- Ag2Pd (space group Pnma, No. 62), (001) surface, t_film = 4.5 Å: r2SCAN meta-GGA surface energy 1.17 J/m²
- AlMo (space group P4/nmm, No. 129), (100) surface, t_film = 8.0 Å: DFT (PBEsol) surface energy 2.77 J/m²
- rutile VO2 (space group P42/mnm), (001) surface, 7.0 Å film: DFT-LDA (remark: doubtful: it includes the strain energy of another functional's geometry) surface energy 1.74 J/m²
- Fe2GeO5 (space group Cmcm, No. 63), (001) surface, t_film = 4.7 Å: DFT (PBEsol) surface energy 0.60 J/m²
- Hf3Rh2CuGaAl2 (space group Amm2), (010) surface, 18.5 Å film: DFT (PBEsol) surface energy 2.36 J/m²
- SrLaTeSe (space group R3m), (11-20) surface, 8.8 Å film: r²SCAN+rVV10 surface energy 0.91 J/m²
- HfN6Sc5 (space group C2/m, No. 12), (010) surface, t_film = 4.7 Å: HSE03 (remark: doubtful: it includes the strain energy of another functional's geometry) surface energy 3.14 J/m²
- Bi2Co2ScTa (space group Pmn21, No. 31), (110) surface, t_film = 7.7 Å: HSE06 hybrid DFT surface energy 1.79 J/m²